Computed values

formula & space group & case & method & remark & average electron effective mass [m₀] \\
\hline
RuFe3C4 & R3 & -2.25% biaxial strain in the (11-20) plane & GLLB-SC & doubtful & 1.25 \\
W3MoS4Se4 & Cm & -1.6% biaxial strain in the (100) plane & GFN1-xTB (tight binding) & doubtful & 0.77 \\